DFT results

tetragonal Sn2V5Zr (P-4m2) by r2SCAN meta-GGA -> density 7.447 g/cm³, mean distance to the nearest neighbour 2.472 Å, lattice constant a 5.150 Å, lattice constant c 4.905 Å, mean distance from the Zr site to its 2 nearest neighbours 2.452 Å
SrGa2Se4 (I422) by r2SCAN meta-GGA -> density 4.758 g/cm³, mean distance to the nearest neighbour 2.546 Å, lattice constant a 7.788 Å, lattice constant c 6.247 Å, mean distance from Ga to its 4 nearest neighbours 2.421 Å
tetragonal GaRhCa (P4/nmm) by GGA-PBEsol -> density 5.717 g/cm³, mean distance to the nearest neighbour 2.660 Å, lattice constant a 4.277 Å, lattice constant c 6.754 Å, mean distance from the Ca site to its 9 nearest neighbours 3.097 Å
rhombohedral Cd3ZnRhSc (R3m) by HSE06 hybrid DFT -> density 8.345 g/cm³, mean distance to the nearest neighbour 2.770 Å, lattice constant a 5.468 Å, lattice constant c 12.69 Å, mean distance from Zn to its 6 nearest neighbours 2.639 Å, mean distance from Cd to its 6 nearest neighbours 2.702 Å
orthorhombic RbAsH2 (Imm2) by GGA-PBEsol -> density 2.874 g/cm³, mean distance to the nearest neighbour 1.902 Å, lattice constant a 4.507 Å, lattice constant b 5.684 Å, lattice constant c 7.327 Å, mean distance from the Rb site to its 5 nearest neighbours 3.103 Å
monoclinic V2WC3 (Cm) by r2SCAN meta-GGA -> density 9.230 g/cm³, mean distance to the nearest neighbour 2.106 Å, lattice constant a 7.380 Å, lattice constant b 2.870 Å, lattice constant c 5.631 Å, β of the conventional cell 103.9 °
rhombohedral HgCdS2 (R3m) by r2SCAN meta-GGA -> density 6.089 g/cm³, mean distance to the nearest neighbour 2.553 Å, lattice constant a 4.177 Å, lattice constant c 40.85 Å, mean distance from the S site to its 4 nearest neighbours 2.556 Å
ZnGa3N4 (P-43m) by r2SCAN meta-GGA -> density 5.978 g/cm³, mean distance to the nearest neighbour 1.947 Å, lattice constant a 4.512 Å, mean distance from Zn to its 4 nearest neighbours 1.994 Å, mean distance from Ga to its 4 nearest neighbours 1.941 Å